{"formula": "amorphous Ga-Zn oxide (Ga:Zn = 1:2)", "case": "O atom (bonded to 1 Ga and 2 Zn; 2.00 Å from the defect) at interstitial H (charge -1; as a hydroxyl; nearest metals Ga at 2.3 Å, Ga at 2.5 Å, Ga at 2.5 Å, Zn at 3.0 Å and Zn at 3.5 Å)", "xc": "HSE06 on r2SCAN geometries", "remark": "such values missed their lab check; a learned potential made the glass; metals trap two of the electrons, and in HSE06 such forms are almost never as stable as charge +1", "quadrupole coupling C_Q of ¹⁷O [MHz]": 4.68}
{"formula": "a-In-Ga-O (cation ratio In:Ga = 1:5)", "case": "O atom (bonded to 1 In and 2 Ga; 3.96 Å from the defect) at an O vacancy with one H 4.1 Å away (charge +1; as H on metal; the missing O was bonded to 3 Ga; the metals nearest to the vacant site are Ga at 2.2 Å, Ga at 2.6 Å, Ga at 2.9 Å, Ga at 3.1 Å and Ga at 3.1 Å)", "xc": "LAK on r2SCAN geometries", "remark": "such values missed their lab check; a learned potential made the glass", "quadrupole coupling C_Q of ¹⁷O [MHz]": 5.15}
{"formula": "a-Ga-Zn-O (cation ratio Ga:Zn = 1:1)", "case": "O atom (bonded to 2 Ga and 2 Zn; 2.51 Å from the defect) at interstitial H (charge -1; as H on metal; nearest metals Ga at 1.6 Å, Zn at 2.2 Å, Ga at 2.5 Å, Zn at 2.9 Å and Zn at 3.0 Å)", "xc": "DFT (r2SCAN)", "remark": "such values missed their lab check; a learned potential made the glass; usually not the lowest form at this charge", "quadrupole coupling C_Q of ¹⁷O [MHz]": -2.48, "field-gradient asymmetry η": 0.83}
{"formula": "a-In-Ga-O (cation ratio In:Ga = 2:1)", "case": "O atom (neighbours Ga at 1.84 Å (which has 4 O), Ga at 2.05 Å (5 O), In at 2.21 Å (6 O), In at 2.43 Å (6 O); 2.68 Å from the defect) at an O vacancy (charge 0; the missing O was bonded to 1 In and 2 Ga; nearest metals Ga at 1.5 Å, In at 2.1 Å, Ga at 2.1 Å, In at 3.0 Å and In at 3.5 Å)", "xc": "LAK on r2SCAN geometries", "remark": "such values missed their lab check; a learned potential made the glass; the sign means little, as η is near 1", "quadrupole coupling C_Q of ¹⁷O [MHz]": 3.50, "field-gradient asymmetry η": 0.94}
{"formula": "amorphous phase of In-Ga-Zn-O with 2:3:1 cation stoichiometry", "case": "O atom (bonded to 2 In and 1 Ga; 2.66 Å from the defect) at an O vacancy holding one H (charge -1; as H on metal; the missing O was bonded to 2 In and 2 Ga; nearest metals Ga at 1.8 Å, In at 2.4 Å, Ga at 2.5 Å, In at 3.1 Å and In at 3.3 Å)", "xc": "HSE06 on r2SCAN geometries", "remark": "such values missed their lab check; a learned potential made the glass; it may ionize in a larger cell; metals trap two of the electrons, and in HSE06 such forms are almost never as stable as charge +1", "quadrupole coupling C_Q of ¹⁷O [MHz]": 6.21}
{"formula": "amorphous phase of In-Ga-Zn-O with 2:1:3 cation stoichiometry", "case": "O atom (bonded to 2 Ga and 2 Zn; 2.73 Å from the defect) at interstitial H (charge +1; as a hydroxyl; nearest metals Ga at 2.2 Å, Zn at 2.4 Å, Zn at 2.6 Å, Ga at 2.9 Å and In at 2.9 Å)", "xc": "DFT (r2SCAN)", "remark": "such values missed their lab check; a learned potential made the glass", "quadrupole coupling C_Q of ¹⁷O [MHz]": -2.95, "field-gradient asymmetry η": 0.51}
{"formula": "a-InGaZnO4 obtained at a quenching rate of 3 K ps⁻¹", "case": "O atom (bonded to 2 In, 1 Ga and 1 Zn; to 2 In and 1 Ga without the defect; 2.47 Å from the defect) at interstitial H (charge -1; as a hydroxyl; nearest metals Ga at 2.4 Å, Zn at 2.4 Å, In at 2.5 Å, In at 2.8 Å and Ga at 3.3 Å)", "xc": "LAK on r2SCAN geometries", "remark": "such values missed their lab check; a learned potential made the glass; it may ionize in a larger cell; metals trap two of the electrons, and in HSE06 such forms are almost never as stable as charge +1; includes a lasting rearrangement of the glass", "quadrupole coupling C_Q of ¹⁷O [MHz]": 1.56}
{"formula": "amorphous In-Ga-Zn oxide (In:Ga:Zn = 3:1:1)", "case": "O atom (bonded to 3 In and 1 Ga; 3.91 Å from the defect) at interstitial H (charge -1; as H on metal; nearest metals In at 1.7 Å, Ga at 2.4 Å, Ga at 2.9 Å, In at 2.9 Å and In at 3.2 Å)", "xc": "DFT (r2SCAN)", "remark": "such values missed their lab check; a learned potential made the glass; usually not the lowest form at this charge", "quadrupole coupling C_Q of ¹⁷O [MHz]": 1.11, "field-gradient asymmetry η": 0.83}
{"formula": "glassy In2O3", "case": "O atom (bonded to 4 In; 3.54 Å from the defect) at two interstitial H from a split H2 (charge 0; as one H on metal and a hydroxyl; the metals nearest to either H are In at 1.7 Å, In at 2.7 Å, In at 2.8 Å, In at 2.9 Å and In at 3.2 Å)", "xc": "HSE06 on r2SCAN geometries", "remark": "such values missed their lab check; a learned potential made the glass; includes a lasting rearrangement of the glass", "quadrupole coupling C_Q of ¹⁷O [MHz]": 2.60}
{"formula": "amorphous phase of In-Ga-Zn-O with 1:1:4 cation stoichiometry", "case": "O atom (neighbours Zn at 1.88 Å (which has 4 O), Zn at 1.92 Å (4 O), In at 2.27 Å (6 O), Zn at 2.47 Å (4 O); 2.57 Å from the defect) at an O vacancy with one H 2.9 Å away (charge -1; as H on metal; the missing O was bonded to 4 Zn; the metals nearest to the vacant site are Zn at 1.1 Å, Zn at 1.6 Å, Zn at 2.2 Å, Zn at 3.2 Å and Zn at 3.3 Å)", "xc": "DFT (r2SCAN)", "remark": "such values missed their lab check; a learned potential made the glass; metals trap two of the electrons, and in HSE06 such forms are almost never as stable as charge +1; includes a lasting rearrangement of the glass", "quadrupole coupling C_Q of ¹⁷O [MHz]": -1.09, "field-gradient asymmetry η": 0.34}
{"formula": "amorphous In-Ga-Zn oxide (In:Ga:Zn = 1:2:1)", "case": "O atom (neighbours Ga at 1.82 Å (which has 4 O), Ga at 1.85 Å (4 O), In at 2.30 Å (4 O); 3.62 Å from the defect) at an O vacancy (charge 0; the missing O was bonded to 1 In and 3 Ga; nearest metals Ga at 1.4 Å, In at 2.0 Å, Ga at 2.3 Å, Ga at 2.6 Å and Ga at 3.5 Å)", "xc": "HSE06 on r2SCAN geometries", "remark": "such values missed their lab check; a learned potential made the glass", "quadrupole coupling C_Q of ¹⁷O [MHz]": 5.92, "field-gradient asymmetry η": 0.74}
{"formula": "a-Ga-Zn-O (cation ratio Ga:Zn = 1:5)", "case": "O atom (bonded to 1 Ga and 3 Zn at 1.82 to 2.11 Å), defect-free, quenched sample 6", "xc": "LAK on r2SCAN geometries", "remark": "such values missed their lab check; a learned potential made the glass", "quadrupole coupling C_Q of ¹⁷O [MHz]": 2.25}
{"formula": "a-Ga-Zn-O (cation ratio Ga:Zn = 2:1)", "case": "O atom (bonded to 2 Ga and 1 Zn; to 3 Ga without the defect; 2.61 Å from the defect) at an O vacancy with one H 2.5 Å away (charge -1; as H on metal; the missing O was bonded to 2 Ga and 2 Zn; the metals nearest to the vacant site are Zn at 1.6 Å, Ga at 2.1 Å, Ga at 2.2 Å, Zn at 2.4 Å and Ga at 3.6 Å)", "xc": "LAK on r2SCAN geometries", "remark": "such values missed their lab check; a learned potential made the glass; metals trap two of the electrons", "quadrupole coupling C_Q of ¹⁷O [MHz]": -4.76}
{"formula": "a-In-Zn-O (cation ratio In:Zn = 1:3)", "case": "O atom (bonded to 1 In and 3 Zn; 3.31 Å from the defect) at an O vacancy (charge +2; the missing O was bonded to 4 Zn; nearest metals Zn at 2.2 Å, Zn at 2.4 Å, Zn at 2.5 Å, Zn at 2.8 Å and Zn at 3.5 Å)", "xc": "DFT (r2SCAN)", "remark": "such values missed their lab check; a learned potential made the glass; the sign means little, as η is near 1", "quadrupole coupling C_Q of ¹⁷O [MHz]": 2.48, "field-gradient asymmetry η": 0.90}
{"formula": "amorphous phase of In-Ga-Zn-O with 1:3:6 cation stoichiometry", "case": "O atom (bonded to 1 In and 3 Zn; 3.46 Å from the defect) at an O vacancy with one H 2.3 Å away (charge -1; as H on metal; the missing O was bonded to 1 Ga and 3 Zn; the metals nearest to the vacant site are Ga at 1.5 Å, Zn at 1.7 Å, Zn at 1.7 Å, Zn at 2.6 Å and In at 3.4 Å)", "xc": "LAK on r2SCAN geometries", "remark": "such values missed their lab check; a learned potential made the glass; metals trap two of the electrons, and in HSE06 such forms are almost never as stable as charge +1", "quadrupole coupling C_Q of ¹⁷O [MHz]": -2.04}
{"formula": "a-In-Ga-O (cation ratio In:Ga = 1:1)", "case": "O atom (bonded to 3 Ga at 1.85 to 1.89 Å), defect-free, quenched sample 8", "xc": "r2SCAN with semicore states", "remark": "such values missed their lab check; a learned potential made the glass", "quadrupole coupling C_Q of ¹⁷O [MHz]": 4.51}